DFT results

Within r²SCAN+rVV10, C10H6O4N4 (space group Fmmm) is found to have a dNN(H–N) of 1.05 Å, a dNN(C–H) of 1.08 Å, a dNN(C–O) of 1.25 Å and a smallest carbon–carbon separation d_min of 1.39 Å.
Within r2SCAN, Ba5B3O9F (space group Pnma) is found to have a second-order elastic constant C11 of 82.9 GPa, a second-order elastic constant C12 of 28.7 GPa, a second-order elastic constant C13 of 45.9 GPa, a second-order elastic constant C22 of 92.0 GPa, a second-order elastic constant C23 of 36.3 GPa and a second-order elastic constant C33 of 126 GPa.
Within r2SCAN, CaCd2In (space group Cmcm) is found to have a formation enthalpy of -0.38 eV/atom.
Within r2SCAN, Hf2Tb2O5S2 (space group I4/mmm) is found to have a me* (∥ ab) of 0.38 mₑ and an electron effective mass along [001] of 31 mₑ.